* Si–O bond cleavage in Si(OH)2F-OH by F⁻ in aqueous solution, 3 additional explicit water molecules, 1 M etchant, associative mechanism: LC-ωPBE-D3(BJ)/SMD//B3LYP-D4 (remark: this method missed its lab check; the change with temperature is unreliable) decadic logarithm of the Eyring–Polanyi rate per bond in s⁻¹ at 80 °C with etchant at 1 mol dm⁻³ -1.4
* NH3-aided aqueous reaction of water with the GaN model cluster Ga(OH)2(H2O)-NHGa(OH)2(H2O) that breaks the Ga–N bond, reactants plus 3 explicit H2O, etchant conc. 1 M, hydrolysis route: LC-ωPBE-D3(BJ)/SMD//B3LYP-D4 (remark: this method missed its lab check; the change with temperature is unreliable; the metal has fewer neighbors than in many solids, so may react far more easily than its film; the metal may hold too few waters; ωB97M-V's barriers on metals are below measured ones; forms with a further bridge, which can be much lower, were left out) decadic logarithm of the Eyring–Polanyi rate per bond in s⁻¹ at 80 °C with etchant at 1 mol dm⁻³ 2.4
* rupture of the Si–O bond of SiF3-OSiH3 (a molecular model of SiO2) by H2PO4⁻-assisted water attack in aqueous medium, 3 additional explicit water molecules, 1 M etchant, associative mechanism: LC-ωPBE-D3(BJ)/SMD//B3LYP-D4 (remark: this method missed its lab check; the change with temperature is unreliable) decadic logarithm of the Eyring–Polanyi rate per bond in s⁻¹ at 80 °C with etchant at 1 mol dm⁻³ 4.8, decadic logarithm of the Eyring–Polanyi rate per bond in s⁻¹ at 160 °C with etchant at 1 mol dm⁻³ 5.8
* the aqueous cleavage of the Ti-O bond of Ti(OH)3-OTi(OH)3 (a cluster model of TiO2) by H2PO4⁻, 3 further explicit waters, etchant at 1 mol/L, a path on which the metal first binds the new group: PBE0-D3(BJ)/SMD//B3LYP-D4 (remark: this method missed its lab check; the change with temperature is unreliable; the metal has fewer neighbors than in many solids, so may react far more easily than its film; the metal may hold too few waters; ωB97M-V's barriers on metals are below measured ones; forms with a further bridge, which can be much lower, were left out) decadic logarithm of the Eyring–Polanyi rate per bond in s⁻¹ at 80 °C with etchant at 1 mol dm⁻³ 4.8, decadic logarithm of the Eyring–Polanyi rate per bond in s⁻¹ at 160 °C with etchant at 1 mol dm⁻³ 6.1
* Si-H bond cleavage in Si(GeH3)(OH)2-H (SiGe cluster model) by aqueous OH⁻, 3 additional explicit water molecules, 1 M etchant, associative mechanism: DLPNO-CCSD(T)/CBS//B3LYP-D4 plus ωB97M-V/SMD solvation (remark: this method missed its lab check; the change with temperature is unreliable) decadic logarithm of the Eyring–Polanyi rate per bond in s⁻¹ at 80 °C with etchant at 1 mol dm⁻³ 4.7
* aqueous Si-O scission with OH⁻ as the etching species (Si(OH)3-OSi(OH)3 cluster for SiO2), 3 additional explicit water molecules, 1 M etchant, associative mechanism: LC-ωPBE-D3(BJ)/SMD//B3LYP-D4 (remark: this method missed its lab check; the change with temperature is unreliable) decadic logarithm of the Eyring–Polanyi rate per bond in s⁻¹ at 80 °C with etchant at 1 mol dm⁻³ 6.1
* Si-Ge bond breaking by HF(aq) in SiGe modeled as a SiH2(OH)-GeH3 cluster, 3 additional explicit water molecules, 1 M etchant, associative mechanism: r²SCAN-D4/SMD//B3LYP-D4 (remark: this method missed its lab check; the change with temperature is unreliable; ωB97M-V's barriers for Ge and SiGe are far above those from measured etch rates) decadic logarithm of the Eyring–Polanyi rate per bond in s⁻¹ at 80 °C with etchant at 1 mol dm⁻³ 2.7
* aq. HO2⁻ oxidation of Ge(SiH3)2(OH)-SiH3 (Ge-Si bond, cluster model for SiGe), multistep oxidation in 1 M etchant with 3 extra explicit solvent waters: PBE0-D3(BJ)/SMD//B3LYP-D4 (remark: this method missed its lab check; the change with temperature is unreliable; ωB97M-V's barriers for Ge and SiGe are far above those from measured etch rates) decadic logarithm of the Eyring–Polanyi rate per bond in s⁻¹ at 80 °C with etchant at 1 mol dm⁻³ 6.1
* aqueous cleavage of the In-O bond of In(OH)2(H2O)-OGa(OH)2(H2O) (a cluster model of an oxide of In, Ga, Zn or Sn, such as IGZO or ITO) by F⁻, explicit solvation by 3 further H2O, 1 mol dm⁻³ etchant, mechanism in which the metal first coordinates the new ligand: PBE0-D3(BJ)/SMD//B3LYP-D4 (remark: this method missed its lab check; the change with temperature is unreliable; the metal has fewer neighbors than in many solids, so may react far more easily than its film; the metal may hold too few waters; ωB97M-V's barriers on metals are below measured ones; forms with a further bridge, which can be much lower, were left out) decadic logarithm of the Eyring–Polanyi rate per bond in s⁻¹ at 80 °C with etchant at 1 mol dm⁻³ 8.5
* aqueous oxidation of the Si-Si bond of Si(AsH2)(SiH3)(OH)-SiH3 (a cluster model of silicon with arsenic) by peracetic acid, multistep oxidation in 1 M etchant with 3 extra explicit solvent waters: ωB97M-V/C-PCM//B3LYP-D4 (remark: this method missed its lab check; the change with temperature is unreliable) decadic logarithm of the Eyring–Polanyi rate per bond in s⁻¹ at 80 °C with etchant at 1 mol dm⁻³ -2.5
* aqueous cleavage of the Si-O bond of Si(OH)2-O in the ring Si(OH)2O(Si(OH)2O) (a cluster model of strained SiO2) by F⁻, 3 additional explicit water molecules, 1 M etchant, associative mechanism: PBE0-D3(BJ)/SMD//B3LYP-D4 (remark: this method missed its lab check; the change with temperature is unreliable) decadic logarithm of the Eyring–Polanyi rate per bond in s⁻¹ at 80 °C with etchant at 1 mol dm⁻³ 7.9
* reaction Si(OH)3-SiH3 + HF2⁻ (Si-Si cleavage, aqueous, Si cluster model), 3 additional explicit water molecules, 1 M etchant, associative mechanism: ωB97M-V/C-PCM//B3LYP-D4 (remark: this method missed its lab check; the change with temperature is unreliable) decadic logarithm of the Eyring–Polanyi rate per bond in s⁻¹ at 80 °C with etchant at 1 mol dm⁻³ 4.0
* the aqueous cleavage of the Si-N bond of SiH-NH at a corner of the cage Si4(NH)6, whose other corners bear H (a cluster model of silicon nitride) by HF2⁻, 3 further explicit waters, etchant at 1 mol/L, associative path: r²SCAN-D4/SMD//B3LYP-D4 (remark: this method missed its lab check; the change with temperature is unreliable; ωB97M-V's Si-N barriers are far below those from measured etch rates) decadic logarithm of the Eyring–Polanyi rate per bond in s⁻¹ at 80 °C with etchant at 1 mol dm⁻³ 7.0
* Si–Br bond rupture in liquid water by H2O attack on SiH(SiH3)2–Br (a model cluster for halogen-etched Si), microsolvated by 3 additional waters, in pure water, associative channel: PBE0-D3(BJ)/SMD//B3LYP-D4 (remark: this method missed its lab check; the change with temperature is unreliable; rough, as its top isn't a saddle) decadic logarithm of the Eyring–Polanyi rate per bond in s⁻¹ at 80 °C in neat water 8.3, decadic logarithm of the Eyring–Polanyi rate per bond in s⁻¹ at 160 °C in neat water 7.8
* aqueous-phase scission of the indium–oxygen bond in InF2(H2O)-OIn(OH)2(H2O) (a molecular model for In2O3) by the F⁻ ion, explicit solvation by 3 further H2O, 1 mol dm⁻³ etchant, mechanism in which the metal first coordinates the new ligand: PBE0-D3(BJ)/SMD//B3LYP-D4 (remark: this method missed its lab check; the change with temperature is unreliable; the metal has fewer neighbors than in many solids, so may react far more easily than its film; the metal may hold too few waters; ωB97M-V's barriers on metals are below measured ones; forms with a further bridge, which can be much lower, were left out) decadic logarithm of the Eyring–Polanyi rate per bond in s⁻¹ at 80 °C with etchant at 1 mol dm⁻³ 5.5
* HF-aided aqueous reaction of water with the SiGe model cluster Si(GeH3)(OH)2-GeH3 that breaks the Si–Ge bond, 3 more waters included explicitly, 1 mol dm⁻³ etchant, proceeds directly with no adduct: ωB97M-V/C-PCM//B3LYP-D4 (remark: this method missed its lab check; the change with temperature is unreliable; ωB97M-V's barriers for Ge and SiGe are far above those from measured etch rates) decadic logarithm of the Eyring–Polanyi rate per bond in s⁻¹ at 80 °C with etchant at 1 mol dm⁻³ -2.2